## AlN, complex of Be at the Al position and Zn at the Al position (Be_{Al}–Zn_{Al}), charge +1, spin 3/2, about Cs symmetry, nucleus: N with 1 Be at 1.77 Å, 2 Al at 1.92 Å and 1 Zn at 2.17 Å, 3.11 Å from the atom with the most spin
r²SCAN on HSE06 geometries results
remark: a lower, rearranged state exists; a state with opposed spins is lower; the ground state is unsure; in a test radical the isotropic part was over 25% off the all-electron value
isotropic ¹⁴N hyperfine coupling a: 11.7 MHz
axial ¹⁴N hyperfine coupling b (A∥ = a + 2b): 8.90 MHz